Computed values

Compound & System & Theory & Remark & Mean static electronic polarizability [Å³] \\
\hline
gaseous YPhCl2 & name: dichloro(phenyl)yttrium & ωB97M-V without VV10//ωB97X-D3(BJ) & not checked against measurements & 20.3 \\
gaseous Hf(NMe2)3(NSi2H6) & name: tris(dimethylamido)(disilylamido)hafnium & ωB97M-V without VV10//ωB97X-D3(BJ) & not checked against measurements & 30.4 \\
gaseous TePh2 & name: diphenyltellurium & ωB97M-V without VV10//ωB97X-D3(BJ) & not checked against measurements & 27.3 \\
gaseous CrO2H(NMe2) & name: (dimethylamido)hydridodioxochromium & ωB97M-V without VV10//ωB97X-D3(BJ) & not checked against measurements & 11.7 \\
gaseous Zr(vinyl)(NMe2)3 & name: tris(dimethylamido)(vinyl)zirconium & ωB97M-V without VV10//ωB97X-D3(BJ) & not checked against measurements & 26.3 \\
gaseous La(OH)(OiPr)2 & name: hydroxodiisopropoxolanthanum & ωB97M-V without VV10//ωB97X-D3(BJ) & not checked against measurements & 19.8 \\